Computed values

Crystal  Case  Functional  Remark  Mean M–(μ_3-O) bond distance on the face with positive bound charge [angstrom]  Average Bader charge of O_3c on the P+ surface [e]  Average M–OH bond length for OH attached to 1 metal center at the P+ surface [angstrom]  Average QTAIM charge of OH with 1 cation neighbor at the surface with positive polarization charge [e]  Mean distance from OH to its 2 neighboring cations at the surface with positive polarization charge [angstrom]  Average Bader charge of OH coordinated to 2 cations on the positively polarized surface [e]
slab model of the orthorhombic Pca21 HfO₂ (011) surface (free-standing, 8 cation layers)  polar axis: c, adsorbed H₂O: 5 per face, cell area: 37 Å²  r2SCAN+rVV10  not checked against measurements  2.08  -1.30  2.11  -0.68  2.15  -0.70